Computed values

| Crystal | System | Method | Remark | ¹⁷O a_iso [MHz] | Smallest-magnitude ¹⁷O A-tensor principal component [MHz] | ¹⁷O HFC tensor principal value of intermediate magnitude [MHz] | ¹⁷O hyperfine tensor eigenvalue of greatest magnitude [MHz] |
|---|---|---|---|---|---|---|---|
| amorphous In-Ga-Zn-O (In:Ga:Zn = 2:3:1) | O atom (neighbours Ga at 1.80 Å (which has 3 O), Ga at 1.81 Å (4 O); 3.23 Å from the defect) at an O vacancy holding one H (charge 0; as H on metal; the missing O was bonded to 2 In, 1 Ga and 1 Zn; nearest metals In at 2.0 Å, Zn at 2.2 Å, Ga at 2.4 Å, In at 2.9 Å and Ga at 3.5 Å) | r2SCAN meta-GGA | not checked against measurements; a learned potential made the glass; it may ionize in a larger cell; this form is never the stable one in HSE06 | -29.6 | -19.4 | -19.6 | -49.8 |
| amorphous Ga-Zn oxide (Ga:Zn = 1:5) | O atom (neighbours Ga at 1.86 Å (which has 4 O), Zn at 1.99 Å (4 O), Zn at 1.99 Å (2 O), Zn at 2.14 Å (5 O); 3.02 Å from the defect) at an O vacancy holding one H (charge 0; as H on metal; the missing O was bonded to 2 Ga and 1 Zn; nearest metals Ga at 1.7 Å, Zn at 2.0 Å, Ga at 2.9 Å, Zn at 3.0 Å and Zn at 3.3 Å) | LAK on r2SCAN geometries | not checked against measurements; a learned potential made the glass; it may ionize in a larger cell; this form is never the stable one in HSE06 | -69.7 | -63.0 | -63.2 | -82.9 |
| amorphous InGaZnO4 with a low mass density of 5.24 g cm⁻³ | O atom (neighbours Ga at 1.84 Å (which has 3 O), Ga at 1.85 Å (4 O), Zn at 2.13 Å (4 O); 3.4 Å from the defect) at an O vacancy holding one H (charge 0; as H on metal; the missing O was bonded to 2 Ga and 1 Zn; nearest metals Zn at 1.6 Å, Ga at 1.9 Å, Ga at 2.7 Å, Zn at 2.8 Å and Zn at 3.6 Å) | HSE06 on r2SCAN geometries | not checked against measurements; a learned potential made the glass; this form is never the stable one in HSE06 | -38.6 | -27.4 | -27.9 | -60.6 |
| amorphous In-Ga-Zn-O (In:Ga:Zn = 2:1:1) | O atom (neighbours Ga at 1.83 Å (which has 4 O), In at 2.10 Å (2 O), In at 2.12 Å (6 O); 3.21 Å from the defect) at an O vacancy holding one H (charge 0; as H on metal; the missing O was bonded to 1 In, 1 Ga and 1 Zn; nearest metals Ga at 1.7 Å, Zn at 1.9 Å, In at 2.5 Å, In at 3.7 Å and In at 3.9 Å) | LAK on r2SCAN geometries | not checked against measurements; a learned potential made the glass; it may ionize in a larger cell; this form is never the stable one in HSE06 | -51.6 | -43.6 | -43.9 | -67.2 |